## Pm-3m NiAl(110) on P4/mmm NbRu(111)
r2SCAN+rVV10 results
work of separation per unit area: 4.20 J/m^2
minimum distance across the interface d_min: 2.42 Å
work function of the film minus that of the substrate: 0.49 eV

## ZrRu(110) on a cubic GaN(110) substrate
r2SCAN+rVV10 results
remark: this method failed a lab check: work of separation
work of separation per unit area: 3.63 J/m^2

## In(101) bonded to aluminium diboride-structured ScB₂(101̄1)
r2SCAN+rVV10 results
interface separation energy: 1.79 J/m^2
W_adh (upper limit 2 × metal surface energy): 1.03 J/m^2
θc: 0 degrees
interfacial separation: 2.26 Å

## P-6m2 WN(10-10) on Im-3m W(100)
r2SCAN+rVV10 results
work of separation per unit area: 4.11 J/m^2
minimum distance across the interface d_min: 2.01 Å
work function of the film minus that of the substrate: 0.57 eV

## AgScO₂(011̄2) on an AlSb(110) substrate
r2SCAN+rVV10 results
work of separation per unit area: 0.82 J/m^2
minimum distance across the interface d_min: 1.76 Å
interface dipole: -0.90 eV

## Pb(111) bonded to zinc blende-structured BP(110)
r2SCAN+rVV10 results
remark: this method failed its lab check
interface separation energy: 0.88 J/m^2
W_adh (upper limit 2 × metal surface energy): 0.88 J/m^2
θc: 27 degrees

## MoSi₂(001) on a ZrSiSe(001) substrate
r2SCAN+rVV10 results
work of separation per unit area: 0.78 J/m^2
minimum distance across the interface d_min: 2.60 Å
work function of the film minus that of the substrate: -0.28 eV

## Cu₃Sn(100) on an AlSb(110) substrate
r2SCAN+rVV10 results
remark: this method failed a lab check: work of separation
work of separation per unit area: 1.19 J/m^2

## Re(0001) bonded to shcherbinaite-structured V₂O₅(001)
r2SCAN+rVV10 results
remark: the interface didn't stay intact; this method failed its lab check
interface separation energy: 1.50 J/m^2
W_adh (upper limit 2 × metal surface energy): 1.50 J/m^2
θc: 122 degrees

## Ti₃AlC₂(0001) on a CuAlS₂(101) substrate
r2SCAN+rVV10 results
remark: this method failed a lab check: work of separation
work of separation per unit area: 2.61 J/m^2

## Ca₂AsI(101̄4) on a CdZnTe₂(001) [zincblende (100)] substrate
r2SCAN+rVV10 results
work of separation per unit area: 0.89 J/m^2
minimum distance across the interface d_min: 2.44 Å
interface dipole: -1.26 eV

## SrSnO₃(010) on a SrTiO₃(100) substrate
r2SCAN+rVV10 results
work of separation per unit interface area: 2.97 J/m^2
closest atomic contact across the interface: 1.95 Å
interface dipole: -2.65 eV

## KI(110) on a SiC(110) (F4̄3m) substrate
r2SCAN+rVV10 results
work of separation per unit area: 0.39 J/m^2
minimum distance across the interface d_min: 2.66 Å
interface dipole: -1.75 eV

## LaMg(100) on an YB₄(110) substrate
r2SCAN+rVV10 results
work of separation per unit area: 3.72 J/m^2
minimum distance across the interface d_min: 2.69 Å
work function of the film minus that of the substrate: -2.35 eV

## Ag(111) bonded to andalusite-structured Al₂SiO₅(101)
r2SCAN+rVV10 results
remark: this method failed a lab check: a work of adhesion's change between two substrates
interface separation energy: 0.57 J/m^2
W_adh (upper limit 2 × metal surface energy): 0.57 J/m^2
θc: 123 degrees

## I4/mmm TaNi2(001) on Fm-3m HgPo(100)
r2SCAN+rVV10 results
work of separation per unit area: 3.00 J/m^2
minimum distance across the interface d_min: 2.75 Å
work function of the film minus that of the substrate: 0.57 eV